Q: What does MACE-MPA-0 (machine-learned potential) give for LiNbO6RbTa (R3) (keeping the KLiTaNbO6 lattice) (remark: doubtful)?
A: The shear modulus (VRH average) is 34.67 GPa, the VRH Young's modulus is 95.70 GPa and the ν_H is 0.380.

In the lab, Pd (Fm-3m) shows a shear modulus of 44 GPa (fcc), a Young's modulus of 124 GPa (in tension), a C11 of 222.13 GPa (single crystal, 293 K, ultrasonic), a C12 of 177.1 GPa (single crystal, 293 K, ultrasonic), a C44 of 71.73 GPa (fcc, single crystal, 300 K, adiabatic) and a Poisson's ratio of 0.39 (fcc, 298 K, annealed).
Task: estimate the EAM (force field) result for fcc Pd.
Answer: shear modulus (VRH average) 49.33 GPa, VRH Young's modulus 136.5 GPa, single-crystal elastic constant C11 232.6 GPa, single-crystal elastic constant C12 175.6 GPa, single-crystal elastic constant C44 71.23 GPa and ν_H 0.383